Q: What does mBEEF give for mercury incorporated on the gallium sublattice (Hg<sub>Ga</sub>) (site 3 of 4) in Al<sub>3</sub>Ga<sub>4</sub>N<sub>5</sub>P<sub>2</sub> (space group #8) (1 in 8)?
A: The calculated gap between filled and empty levels is 0.000 eV.

Task: estimate the HSE03 result for a neutral lead vacancy (V<sub>Pb</sub>) in PbHgO<sub>3</sub> (space group #148) (40-atom cell).
Answer: calculated gap between filled and empty levels 0.000 eV

Task: estimate the HSE06 hybrid DFT result for copper incorporated on the calcium sublattice (Cu<sub>Ca</sub>) in CaSr<sub>4</sub>O<sub>5</sub> (space group #87) (1 in 4).
Answer: calculated gap between filled and empty levels 3.238 eV, net spin moment of the cell 1 μB and largest spin moment on one atom 0.703 μB

Q: What does r2SCAN meta-GGA give for In8P4As3Sb (space group P3m1)?
A: The calculated gap between filled and empty levels is 0.000 eV.

Q: What does HSE06 hybrid DFT give for lithium incorporated on the lead sublattice (Li<sub>Pb</sub>) (site 2 of 2) in CdPb<sub>3</sub>Te<sub>4</sub> (space group #65) (1 in 12)?
A: The calculated gap between filled and empty levels is 0.000 eV.

Q: What does HSE06 hybrid DFT give for a substitutional P impurity at the Ni site in barium nickelate (space group P6_3mc, No. 186) (x_P = 16.7%)?
A: The calculated gap between filled and empty levels is 1.129 eV and the net spin moment of the cell is 1 μB.

Q: What does r²SCAN+D3(BJ) give for titanium incorporated on the aluminum sublattice (Ti<sub>Al</sub>) (site 2 of 3) in Al<sub>3</sub>B<sub>5</sub>P<sub>5</sub>As<sub>3</sub> (space group #156) (1 in 9) (remark: doubtful: the moment doesn't fit the electron count, so bands are partly filled on this k-mesh)?
A: The calculated gap between filled and empty levels is 0.000 eV.

Task: estimate the DD-RSH-CAM result for copper incorporated on the magnesium sublattice (Cu<sub>Mg</sub>) (next to 4 Se) in Zn<sub>3</sub>Mg<sub>2</sub>SSe<sub>4</sub> (space group #44) (1 in 10).
Answer: calculated gap between filled and empty levels 3.399 eV, net spin moment of the cell 1 μB and largest spin moment on one atom 0.856 μB